compound; symmetry; system; functional; remark; equilibrium log₁₀[c_pair/(c1 c2)] in dilute solution at 100 °C (c1 and c2 for unpaired atoms, all concentrations per host atom); equilibrium log₁₀[c_pair/(c1 c2)] in dilute solution at 400 °C (c1 and c2 for unpaired atoms, all concentrations per host atom)
copper; Fm-3m, No. 225; pair of boron and nitrogen interstitials, periodic simulation cell of 108 sites; r²SCAN; "not checked against measurements; the lone B has another site of nearly the same energy; only an order of magnitude, with no vibrational entropy"; 5.6; 3.7